Within HSE06-D3(BJ)//r2SCAN+rVV10 with a ωB97M-V cluster correction, the reaction O-Ta(NMe2)3(OH)* + H2O → O-Ta(NMe2)2(OH)2* + HNMe2 (co-reactant's ligand exchange; following O-H* + Ta(NMe2)5 → O-Ta(NMe2)4* + HNMe2 and then O-Ta(NMe2)4* + H2O → O-Ta(NMe2)3(OH)* + HNMe2; the grafted Ta is bonded to one O of the surface) on α-cristobalite SiO2(101) with 4.9 single silanols per nm² (1.63 nm² cell) (remark: not checked against measurements) is found to have an energy of adsorption of the unreacted species (exothermic taken as negative) of -1.00 eV, a net energy change from isolated reactants to isolated products of -0.60 eV, a relative energy of the adsorbed product state before desorption (separated reactants = 0) of -1.60 eV and an energy required to desorb the gaseous product of 1.00 eV.